| Crystal | Symmetry | System | Functional | Remark | Result | experiment |
|---|---|---|---|---|---|---|
| Au₄Cu (101) surface | I4/mmm, tetragonal | film 11.3 angstroms in thickness | rev-vdW-DF2 | - | theoretical band gap 0.00 eV | - |
| Y₂Pt₂In (100) surface | P4/mbm, tetragonal | film 3.8 angstroms in thickness | DFT (PBEsol) | - | theoretical band gap 0.00 eV | - |
| CdSe | P42/mnm | (001) surface, 10.8 Å film | N12 | - | theoretical band gap 1.25 eV | bulk CdSe (phase not stated): band gap 1.74 eV (direct, approximate) |
| MgMnPd₁₄ | P4/mmm, tetragonal | neutral missing Pd atom (VPd) (site 1 of 5), simulation box of 32 atoms | OFR2 | doubtful | total magnetization of the cell 12.08 Bohr magnetons | - |
| ordered Mg₀.₇₅Cd₀.₂₅O | Cmmm, orthorhombic | S atom occupying an O lattice site (SO) (next to 1 Cd and 5 Mg), sublattice concentration 1/16 | DFT (PBEsol) | - | theoretical widest band gap in the vicinity of the Fermi level 2.085 eV; theoretical energy gap between occupied and unoccupied states 2.085 eV | - |
| MgLa₃Al (001) surface | Cmcm, orthorhombic | film 8.2 angstroms in thickness | HSE12 | - | theoretical band gap 0.00 eV | - |
| FeAsO₄ | P1̄, triclinic | Co atom occupying a Fe lattice site (CoFe), sublattice concentration 1/10 | r2SCAN+rVV10 | - | total magnetization of the cell 1 Bohr magnetons; highest spin magnetic moment among all atomic sites 3.946 Bohr magnetons | - |
| A15 Mo₃Sn | Pm3̄n, cubic | Mn atom occupying a Mo lattice site (MnMo), sublattice concentration 1/24 | DFT (PBEsol) | - | average DOS within approximately ±0.4 eV of the Fermi level 0.617 states/eV per atom; spin polarization near the Fermi level 4.37 %; highest spin magnetic moment among all atomic sites 2.231 Bohr magnetons | - |